Computed values

| formula | case | functional | remark | integrated s spin density within the atom's PAW sphere [electrons] | p-orbital spin population in the atom's PAW sphere [electrons] | d spin density integrated over the atom's PAW sphere [electrons] |
|---|---|---|---|---|---|---|
| InGaZnO4 with an amorphous structure | In atom (neighbours O at 2.06, 2.07, 2.16, 2.22 and 2.25 Å; nearest metal In at 3.15 Å; 4.41 Å from the defect) at an O vacancy (charge +1; the missing O was bonded to 1 In, 1 Ga and 1 Zn; nearest metals Ga at 1.7 Å, Zn at 2.1 Å, In at 2.2 Å, Zn at 2.8 Å and Zn at 3.0 Å) | LAK on r²SCAN geometries | a learned potential made the glass; this form is never the stable one in HSE06 | 0.002 | 0.002 | 0.001 |